At the RPBE level, GeH4(ads) on clean Co(0001) (coverage 1.19 per nm², reacted: split into GeH (on Co) and 3 × H (on Co), 3 Ge-H bonds opened) shows a shortest bond from adsorbate Ge to surface Co of 2.32 Å.